We ran DFT-HSE06 on Hf on the Ge site next to H at an interstitial site in α-quartz GeO2 (P3_121) (charge 0, spin 1/2, about C1 symmetry, nucleus: Ge with 4 O at 1.76 to 2.18 Å, with the most spin) (remark: this charge is never the stable one; the isotropic part lacks core polarization) and found that its ⁷³Ge Fermi contact hyperfine interaction is -560 MHz and its ⁷³Ge dipolar hyperfine constant T (A∥ = a_iso + 2T) is -15.3 MHz.

When Ru on Ge's site in diamond-cubic Ge (Fd-3m) (at the measured lattice, charge -1, spin 1/2, about C3v symmetry, nucleus: Ge with 4 Ge at 2.44 to 2.45 Å, 10.16 Å from the atom with the most spin, mean of 3 alike) is calculated with r²SCAN on HSE06 geometries (remark: sensitive to the k-mesh; the isotropic part lacks core polarization), the ⁷³Ge Fermi contact hyperfine interaction is -11.0 MHz and the ⁷³Ge dipolar hyperfine constant T (A∥ = a_iso + 2T) is -0.32 MHz.

When Ga on the Si site next to a Si vacancy in zinc-blende SiGe (an ordered alloy, charge 0, spin 1/2, about C1 symmetry, nucleus: Ge with 2 Si at 2.43 to 2.45 Å and 1 Ga at 2.56 Å, 3.63 Å from the atom with the most spin) is calculated with DFT-HSE06 (remark: the isotropic part lacks core polarization), the ⁷³Ge Fermi contact hyperfine interaction is -40.6 MHz and the ⁷³Ge dipolar hyperfine constant T (A∥ = a_iso + 2T) is -2.34 MHz.

When Ge on C's site next to interstitial C in C (Fd-3m) (charge +1, spin 1/2, about C1 symmetry, nucleus: Ge with 4 C at 1.78 to 1.82 Å, part of the defect, 2.38 Å from the atom with the most spin) is calculated with r²SCAN on HSE06 geometries (remark: the isotropic part lacks core polarization), the ⁷³Ge Fermi contact hyperfine interaction is 3.68 MHz and the ⁷³Ge dipolar hyperfine constant T (A∥ = a_iso + 2T) is -0.51 MHz.

We ran PBEsol on HSE06 geometries on Ge on the La site next to a native O interstitial in hexagonal La2O3 (P-3m1) (charge 0, spin 1/2, about C1 symmetry, nucleus: Ge with 4 O at 1.76 to 1.78 Å, part of the defect, 3.1 Å from the atom with the most spin) (remark: this charge is never the stable one; the isotropic part lacks core polarization) and found that its ⁷³Ge Fermi contact hyperfine interaction is 8.45 MHz and its ⁷³Ge dipolar hyperfine constant T (A∥ = a_iso + 2T) is 0.16 MHz.

We ran DD-PBE0 on HSE06 geometries on Ge on Al's site next to Mg on Al's site in alpha-Al2O3 (R-3c) (charge +1, spin 1/2, about C1 symmetry, nucleus: Ge with 6 O at 1.86 to 1.95 Å, part of the defect, 4.0 Å from the atom with the most spin) (remark: HSE06, which gave the structure, may spread the hole too far; the isotropic part lacks core polarization) and found that its ⁷³Ge Fermi contact hyperfine interaction is 0.01 MHz and its ⁷³Ge dipolar hyperfine constant T (A∥ = a_iso + 2T) is -0.04 MHz.

We ran r²SCAN on HSE06 geometries on Ge on the Y site next to N on the O site in cubic Y2O3 (Ia-3) (charge +1, spin 1/2, on the Y site with 6 O at a mean 2.28 Å, about C1 symmetry, nucleus: Ge with 3 O at 1.82 to 1.83 Å and 1 N at 1.86 Å, part of the defect, 1.86 Å from the atom with the most spin) (remark: the isotropic part lacks core polarization) and found that its ⁷³Ge Fermi contact hyperfine interaction is 22.5 MHz and its ⁷³Ge dipolar hyperfine constant T (A∥ = a_iso + 2T) is 0.50 MHz.

We ran PBEsol on HSE06 geometries on an Au substitutional next to a Ge substitutional in diamond cubic Si (charge +1, spin 1, about Cs symmetry, nucleus: Ge with 3 Si at 2.39 to 2.40 Å and 1 Au at 2.57 Å, part of the defect, 2.57 Å from the atom with the most spin) (remark: the ground state is unsure; the isotropic part lacks core polarization) and found that its ⁷³Ge Fermi contact hyperfine interaction is 0.95 MHz and its ⁷³Ge dipolar hyperfine constant T (A∥ = a_iso + 2T) is -0.43 MHz.

We ran r²SCAN on HSE06 geometries on Ge on Si's site next to Zr on Si's site in α-quartz SiO2 (P3221) (charge -1, spin 1/2, about C1 symmetry, nucleus: Ge with 4 O at 1.80 to 1.95 Å, part of the defect and with the most spin) (remark: a lower, rearranged state exists; the isotropic part lacks core polarization) and found that its ⁷³Ge Fermi contact hyperfine interaction is -771 MHz and its ⁷³Ge dipolar hyperfine constant T (A∥ = a_iso + 2T) is -16.4 MHz.

We ran PBEsol on HSE06 geometries on Ge on the Zr site next to Si on the Zr site in baddeleyite (ZrO2) (charge -1, spin 1/2, about C1 symmetry, nucleus: Ge with 3 O at 1.82 to 1.87 Å, part of the defect and with the most spin) (remark: this charge is never the stable one; the isotropic part lacks core polarization) and found that its ⁷³Ge Fermi contact hyperfine interaction is -893 MHz and its ⁷³Ge dipolar hyperfine constant T (A∥ = a_iso + 2T) is -12.7 MHz.